Computed values

We ran DFT (r2SCAN) on Mn4FePtPd4 in P4mm (remark: not the ground state) and found that its formation energy is -0.4 eV/atom. We ran PET-MAD-S 1.6 (machine-learned potential) on KGeP in P63mc, hexagonal and found that its formation energy is -0.4 eV/atom. We ran MACE-MPA-0 (machine-learned potential) on MnRh5Ag2 intermetallic in I4/mmm, tetragonal (remark: not the ground state) and found that its formation energy is 0.1 eV/atom. When Ga4N2PAs in P3m1, trigonal (P3m1 site ordering, fraction of unlike pairs = 10%) is calculated with DFT (PBEsol), the formation energy is -0.2 eV/atom. We ran WC on Mg2BaAs2O8 in R-3, rhombohedral (remark: doubtful: it includes the strain energy of another functional's geometry) and found that its formation energy is -2.1 eV/atom. We ran SCAN on InTiTe2 (indium titanium telluride) in P4/mmm, tetragonal (remark: doubtful: it includes the strain energy of another functional's geometry) and found that its formation energy is -0.4 eV/atom. We ran DFT (r2SCAN) on SrVF6 (strontium vanadium fluoride) in R-3m, rhombohedral (remark: doubtful: it includes the strain energy of another functional's geometry) and found that its formation energy is -3.6 eV/atom. When PbCd2Se3 (lead cadmium selenide) in C2/c, monoclinic is calculated with DFT (PBEsol), the formation energy is -0.5 eV/atom. When In2Ga4AlSb7 (indium gallium aluminum antimonide) in R3m, rhombohedral is calculated with PET-MAD-S 1.6 (machine-learned potential), the formation energy is -0.2 eV/atom. When Cu4Ru2NiAl9 in P4mm is calculated with optB86b-vdW (remark: doubtful: it includes the strain energy of another functional's geometry), the formation energy is -0.3 eV/atom. When PdGeTe4 in P2/m, monoclinic is calculated with MS1 (remark: doubtful: it includes the strain energy of another functional's geometry), the formation energy is -0.2 eV/atom. We ran DFT (PBEsol) on HfTaVN3 (hafnium tantalum vanadium nitride) in P3m1, trigonal and found that its formation energy is -1.4 eV/atom. When Ti4Mo3 intermetallic in C2/m, monoclinic is calculated with DFT (LDA) (remark: doubtful: it includes the strain energy of another functional's geometry), the formation energy is -0.1 eV/atom. When Y3Cu3AlIn2 intermetallic in Ama2, orthorhombic is calculated with BEEF-vdW (remark: doubtful: it includes the strain energy of another functional's geometry), the formation energy is -0.4 eV/atom. When NaLaZr2O6 in Pmn21 is calculated with DFT (PBEsol), the formation energy is -3.3 eV/atom. We ran DFT (r2SCAN) on CuHg2ScSe4 in Cm and found that its formation energy is -0.7 eV/atom. We ran MACE-MPA-0 (machine-learned potential) on Ti3Co5Al4 intermetallic in Pmm2, orthorhombic and found that its formation energy is -0.4 eV/atom. We ran DFT (r2SCAN) on NbMn3Te4 in P-43m and found that its formation energy is -0.5 eV/atom. When MgAu2Ga in Fm-3m is calculated with revTPSS, the formation energy is -0.4 eV/atom. When ZnS2O7 (zinc disulfate) in P-1, triclinic is calculated with DFT (r2SCAN) (remark: doubtful: it includes the strain energy of another functional's geometry), the formation energy is -1.5 eV/atom. When FeCo3Ru4Ni6 in Pm is calculated with SevenNet-l3i5 (machine-learned potential), the formation energy is 0.1 eV/atom. We ran PET-OMat-S (machine-learned potential) on HfMnCoSn intermetallic in F-43m, cubic and found that its formation energy is -0.2 eV/atom. When AuGa4Sb (gold gallium antimonide) in R-3m, rhombohedral is calculated with hybrid DFT (HSE06), the formation energy is 0.0 eV/atom. When ZrAg2Ca2Se4S in Cm, monoclinic is calculated with SevenNet-0 (machine-learned potential), the formation energy is -1.2 eV/atom. We ran WC on PtCuF4 (platinum copper fluoride) in Immm, orthorhombic and found that its formation energy is -1.2 eV/atom. We ran SevenNet-l3i5 (machine-learned potential) on In2Sb4O8BrCl in I4/mmm, tetragonal and found that its formation energy is -1.3 eV/atom. When ScK3H2F4 in C2/m, monoclinic is calculated with DFT (r2SCAN), the formation energy is -2.5 eV/atom. When NaLiSn4Cl10 (sodium lithium tin chloride) in I422, tetragonal is calculated with DFT (r2SCAN), the formation energy is -1.3 eV/atom. We ran DFT (PBEsol) on Ba3ScCo2O9 in P-3m1 (remark: doubtful) and found that its formation energy is -2.2 eV/atom. When Al3BNP3 in Cm is calculated with PET-MAD-S 1.6 (machine-learned potential), the formation energy is -0.5 eV/atom. We ran rev-vdW-DF2 on SnSe (tin monoselenide) in Imm2, orthorhombic and found that its formation energy is -0.5 eV/atom. When SnSe (Pnma) is measured, the formation enthalpy is -0.466 eV/atom (298 K). When CaSrNI in P-6m2, hexagonal (P3m1 site ordering, fraction of unlike pairs = 0%) is calculated with PBEsol+D3 (remark: doubtful: it includes the strain energy of another functional's geometry), the formation energy is -1.6 eV/atom.